Simulation summary

According to rev-vdW-DF2, Sn3Se2Te [P-3m1] has a bulk modulus of 48 GPa. At the r2SCAN meta-GGA level, Ti$_3$Pd$_5$ [P4/mmm, tetragonal] (at 15 GPa) shows a lattice constant a of 3.196 Å, a lattice constant c of 11.20 Å, a density of 9.814 g/cm³, a mean distance to the nearest neighbour of 2.604 Å, a shortest distance from Ti to its first shell of neighbours of 2.557 Å and a longest distance from Ti to its first shell of neighbours of 3.196 Å. When Ti3Pd5 (tetragonal tP8, P4/mmm) at ambient pressure is measured, a = 3.263, c = 11.436 Å. At the DFT (PBEsol) level, TiNbMn$_4$ [P$\bar{3}$m1, trigonal] shows a volume of 12.4 Å³/atom. According to DFT (PBEsol), CdZn$_2$Se$_3$ [P3m1, trigonal] has a volume of 24.3 Å³/atom. According to HSE06 hybrid DFT, CuSiPS [R3m, rhombohedral] (using the CuSiAsS cell parameters) has a calculated smallest direct gap of 1.327 eV. According to MACE-MPA-0 (machine-learned potential), Ti2ScN [R3m] has a formation energy of -0.94 eV/atom. According to HSEsol, Bi-IV has a calculated band gap of 0.00 eV. Measurements on Bi (phase not stated) find a band gap of 0.8 eV (monolayer, planar honeycomb bonded to SiC(0001), topologically nontrivial gap). At the r2SCAN meta-GGA level, C40 WSi$_2$ (+1% uniaxial deformation along [0001]) shows a mean transverse strain of -0.272 %. At the WC level, CrC [Fm-3m] (-3% biaxial strain in the (001) plane, other dimensions held) shows a density of states within about 0.2 eV of the Fermi level of 0.961 states/eV per atom, a mean Fermi velocity of 3.382 10⁵ m/s and a largest spin moment on one atom of 0.000 μB. According to r2SCAN meta-GGA, ZrGa2-type TiAl$_2$ (at 1.5 GPa) has a longest distance from Ti to its first shell of neighbours of 2.976 Å and a change in volume of -1.240 %. According to DFT (PBEsol), USb2 [Pnma] has a net magnetic moment of 0.70 μB/atom. At the r²SCAN+rVV10 level, ThCr2Si2-type BaRh$_2$As$_2$ [I4/mmm, tetragonal] shows a density of states within about 0.2 eV of the Fermi level of 0.660 states/eV per atom. According to SCAN, NiAuAg4 [P4/mmm] has a density of states within about 0.2 eV of the Fermi level of 0.497 states/eV per atom. According to HSE06 hybrid DFT, CaV$_2$O$_6$ [C2/m, monoclinic] has a calculated smallest direct gap of 4.619 eV. At the MS-B86bl level, Ca$_2$Ti$_2$As$_2$OCl$_2$ [I4/mmm, tetragonal] ((001) plane strained biaxially by +1.5%) shows a density of states within about 0.2 eV of the Fermi level of 0.251 states/eV per atom, a spin polarisation near the Fermi level of 50.36 % and a largest spin moment on one atom of 0.638 μB. According to r2SCAN meta-GGA, MnF$_3$ [Pm$\bar{3}$m, cubic] (ferromagnetic (110) sheets with alternating magnetization) (remark: doubtful: it includes the strain energy of another functional's geometry) has an energy relative to the ferromagnetic start of 327.3 meV per Mn atom. According to r2SCAN meta-GGA, Sn5Ge10Pb [P3m1] (+1% biaxial strain in the (0001) plane) has a density of states within about 0.4 eV of the Fermi level of 0.100 states/eV per atom and a mean in-plane stress, positive in tension of 1.166 GPa. According to HSE12s, La$_2$YIn$_3$Te$_6$ [C2/m, monoclinic] has a calculated band gap of 0.53 eV. At the HSE06 hybrid DFT level, CsGeO6Cl [P312] (+1.6% uniaxial strain along [11-20], other dimensions held) shows a calculated smallest direct gap of 4.226 eV, an energy relative to the unstrained cell of 2.066 meV/atom and a uniaxial stress, positive in tension of 3.218 GPa. At the PET-OMat-S (machine-learned potential) level, LiCo$_2$IO$_6$ [R3, rhombohedral] shows a bulk modulus of 117 GPa. According to r2SCAN meta-GGA, Zr$_4$N$_3$ [R3m, rhombohedral] ((0001) plane strained biaxially by +1.6%) has an energy relative to the unstrained cell of 8.171 meV/atom and a mean in-plane stress, positive in tension of 5.887 GPa. According to SCAN, Pt5Al6 [Immm] has a volume of 14.7 Å³/atom. At the HSE06+D3(BJ) level, C$_{29}$H$_{23}$OP [Cc, monoclinic] (at 0.5 GPa) shows a calculated smallest direct gap of 4.440 eV. According to r2SCAN meta-GGA, ZrTaHf$_6$ [Amm2, orthorhombic] has a density of states within about 0.2 eV of the Fermi level of 0.868 states/eV per atom, a shear modulus (Hill average) of 38.01 GPa, a Young's modulus (Hill average) of 102.5 GPa, a Poisson's ratio (Hill average) of 0.348, a longitudinal speed of sound in a polycrystal of 3.578 km/s and a transverse speed of sound in a polycrystal of 1.727 km/s. At the r2SCAN meta-GGA level, InScN2 [Pmc21] shows a transverse speed of sound in a polycrystal of 3.023 km/s and an elastic Debye temperature of 410.1 K. According to DFT (PBEsol), Cd$_2$GeO$_4$ [Pbam, orthorhombic] has a lowest optical phonon at the zone centre (negative if imaginary) of 78.78 cm⁻¹. According to vdW-DF, Zr$_8$Co$_2$N [C2/m, monoclinic] (+1.2% uniaxial deformation along [010]) (remark: doubtful: the average over energy may be far from the value at the Fermi level itself, and can even change the other way) has a density of states within about 0.4 eV of the Fermi level of 0.955 states/eV per atom. According to r2SCAN meta-GGA, CsTaCl$_3$ [P6$_3$/mmc, hexagonal] has a formation energy of -1.44 eV/atom. According to DFT (PBEsol), B$_6$P$_3$AsSb$_2$ [P3m1, trigonal] (remark: without LO-TO splitting) has a highest zone-center phonon frequency of 794 cm-1. At the SCAN level, Cs$_2$PbCl$_2$At$_2$ [I4/mmm, tetragonal] shows a mean electron effective mass of 0.33 m_e. According to r2SCAN meta-GGA, cubic GaN (-0.8% uniaxial deformation along [110]) has a hole mass (harmonic mean over directions) of 0.428 m_e, an energy relative to the unstrained cell of 0.725 meV/atom and a uniaxial stress, positive in tension of -2.382 GPa. Measurements on unstrained GaN (wurtzite, P63mc) find a hole mass of 0.8 m_e (approximate). According to DFT-LDA, MoPt$_3$Co$_2$ [P$\bar{6}$m2, hexagonal] (remark: doubtful: it includes the strain energy of another functional's geometry) has a formation energy of -0.01 eV/atom.